First-principles data

HSE gives Sr2AuBi [Fm-3m] a theoretical smallest direct gap of 0.67 eV.
r²SCAN+rVV10 gives O20Sb4Si4SrTl2 [Pc] a modulus of rigidity of 58 GPa and a Young's modulus of 141 GPa.